DFT results

Compound, Symmetry, Theory, Density of states within about 0.2 eV of the Fermi level [states/eV per atom]
tetragonal Ag4SnSb, P4/mmm, DFT-HSE06, 0.295